Simulation summary

Crystal	System	Method	Remark	Electronic energy of the fourth transition state relative to the separated reactants (Si-N breaks and H transfer) [kJ/mol]
the aqueous cleavage of the Si-N bond of Si(NH2)2(OH)-NHSiH3 (a cluster model of silicon nitride) by NH2OH (by its O)	3 further explicit waters, etchant at 1 mol/L, associative path	ωB97M-V/SMD//B3LYP-D4	this method missed its lab check; no saddle was found, so a constrained structure stands in for it	-12.6